crystal  symmetry  case  theory  remark  surface energy [J/m^2]
Al2Ga3P5  I-4m2  (100) surface, 5.8 Å film  DFT-LDA  doubtful: it includes the strain energy of another functional's geometry  1.09